First-principles data

We ran optB88-vdW//rev-vdW-DF2 on an adlayer of IrCp on Ir(211) (supercell area of 1.82 nm²) (remark: not checked against measurements) and found that its E_f per adsorbate at 0.5 nm⁻² (average, referenced to Ir(s), CH₄(g) and H₂(g)) is 3.80 eV, its E_f per adsorbate at 1.1 nm⁻² (average, referenced to Ir(s), CH₄(g) and H₂(g)) is 3.84 eV, its E_f per adsorbate at 1.6 nm⁻² (average, referenced to Ir(s), CH₄(g) and H₂(g)) is 3.92 eV, its E_f per adsorbate at 2.2 nm⁻² (average, referenced to Ir(s), CH₄(g) and H₂(g)) is 4.01 eV, its E_f per adsorbate at 2.7 nm⁻² (average, referenced to Ir(s), CH₄(g) and H₂(g)) is 4.08 eV and its E_f per adsorbate at 3.3 nm⁻² (average, referenced to Ir(s), CH₄(g) and H₂(g)) is 4.33 eV.
When In-doped tetragonal (P42/nmc) ZrO₂ with In on 6.25% of cation sites and compensating vacancies on 1.56% of O sites (epitaxial constraint: polar phase (111), biaxial strain -2%, orientation of lowest energy for this phase, 1 SQS, Zr₃₀In₂O₆₃) is calculated with r2SCAN+rVV10, the effective coordination number around In is 6.2, the average bond length of In is 2.195 Å, the effective coordination number around Zr is 6.6, the average bond length of Zr is 2.147 Å, the effective coordination number around O is 3.3 and the average bond length of O is 2.149 Å.
When an In atom (bonded to 6 O; 3.59 Å from the defect) at an O vacancy (charge 0; the missing O was bonded to 2 In and 1 Ga; nearest metals In at 1.7 Å, In at 1.8 Å, Ga at 2.2 Å, Ga at 2.9 Å and In at 3.4 Å) in amorphous InGaZnO4 of low density (5.24 g/cm³) is calculated with LAK on r2SCAN geometries (remark: such values missed their lab check, which had only other elements; a learned potential made the glass; the sign means little, as η is near 1), the nuclear quadrupole interaction constant C_Q(¹¹⁵In) is 230 MHz.
We ran r2SCAN on polar o-HfO₂ with 6.25% of the cations replaced by Ni and 3.12% of the O sites left vacant as compensation (unstressed, one Hf₃₀Ni₂O₆₂ SQS, uniform polarization inversion, SA-type oxygen displacement across the cation planes, Pbcm structure on the path) (remark: not checked against measurements) and found that its ferroelectric switching barrier is 184.5 meV per formula unit, its energy difference between the reversed and initial states at fixed dopant positions is 25.9 meV per formula unit and its P_sp (half the switching charge along c) is 70.3 μC/cm2.